Simulation summary

| formula | symmetry | case | theory | remark | result |
|---|---|---|---|---|---|
| FeVMoO7 | No. 2 | (101) surface plane, top layer O (out of FeO2), then Mo, 2 O, O, FeO (out of FeO2) and 2 O | r2SCAN+U | - | out-of-plane displacement of outer oxygen atoms (positive away from the slab centre) -0.31 Å |
| ordered Sc3.5Ga1.5N | No. 65 | (100) surface plane, top layer Sc7Ga3N2, then Sc7Ga3N2 | r2SCAN | - | out-of-plane displacement of outer nitrogen atoms (positive away from the slab centre) 0.05 Å; out-of-plane displacement of outer gallium atoms (positive away from the slab centre) -0.27 Å |
| WAlB | Cmcm | (100) surface, ending in WAlB over WAlB | r2SCAN | - | out-of-plane displacement of outer boron atoms (positive away from the slab centre) -0.07 Å; out-of-plane displacement of outer tungsten atoms (positive away from the slab centre) -0.16 Å; out-of-plane displacement of outer aluminum atoms (positive away from the slab centre) 0.19 Å |
| CaRu2GeC | No. 63 | (100) surface plane, top layer CaRu2GeC, then CaRu2GeC | r2SCAN | - | out-of-plane displacement of outer calcium atoms (positive away from the slab centre) -0.22 Å; out-of-plane displacement of outer ruthenium atoms (positive away from the slab centre) -0.07 Å; out-of-plane displacement of outer germanium atoms (positive away from the slab centre) 0.03 Å; out-of-plane displacement of outer carbon atoms (positive away from the slab centre) -0.04 Å |
| ZrSe2S | No. 11 | (100) surface plane, top layer Se, then Zr | r2SCAN+rVV10 | - | out-of-plane displacement of outer selenium atoms (positive away from the slab centre) 0.05 Å |
| ErCo2Si2 | I4/mmm | (001) surface, ending in half a plane of Er over Si | r2SCAN | - | out-of-plane displacement of outer erbium atoms (positive away from the slab centre) -0.38 Å |
| InWO4 | No. 14 | (001) surface plane, top layer O, then O and InW | r2SCAN+U | - | out-of-plane displacement of outer oxygen atoms (positive away from the slab centre) -0.06 Å |
| CaBe2Ge2-type SrPd2Sb2 | - | (101) surface plane, top layer half a plane of Sr, then half a plane of Sr and PdSb | r2SCAN | - | out-of-plane displacement of outer strontium atoms (positive away from the slab centre) -0.34 Å |
| Mg5Pd2 | No. 194 | (10-11) surface plane, top layer half a plane of Mg, then Mg and 2 Pd | r2SCAN | - | out-of-plane displacement of outer magnesium atoms (positive away from the slab centre) 0.08 Å |
| Ho2Zn(SO4)2(TeO3)2 | No. 2 | (001) surface plane, top layer Ho, then O | r2SCAN | - | out-of-plane displacement of outer holmium atoms (positive away from the slab centre) -0.54 Å |
| Ba3CrO5 | No. 140 | (100) surface plane, top layer Ba, then 2 O | r2SCAN+U | The ionisation energy lies outside the usual range, so it may be wrong | out-of-plane displacement of outer barium atoms (positive away from the slab centre) -0.35 Å |
| Ag3MnSc3S8 | No. 166 | (0001) surface plane, top layer half a plane of Ag, then 4 S | r2SCAN | - | out-of-plane displacement of outer silver atoms (positive away from the slab centre) -0.53 Å |
| MgZnRhO4 | No. 74 | (101) surface plane, top layer half a plane of Mg, then Zn | r2SCAN | - | out-of-plane displacement of outer magnesium atoms (positive away from the slab centre) -0.17 Å |
| D0a Cu3Al | - | (100) surface plane, top layer Cu3Al, then Cu3Al | r2SCAN | - | out-of-plane displacement of outer copper atoms (positive away from the slab centre) -0.01 Å; out-of-plane displacement of outer aluminum atoms (positive away from the slab centre) 0.08 Å |
| wolframite-type gallium tantalate | - | (010) surface plane, top layer 2 O, then Ga | r2SCAN | - | out-of-plane displacement of outer oxygen atoms (positive away from the slab centre) 0.00 Å |
| WAl12 | No. 204 | (100) surface plane, top layer 4 Al, then WAl4 | r2SCAN | - | out-of-plane displacement of outer aluminum atoms (positive away from the slab centre) -0.21 Å |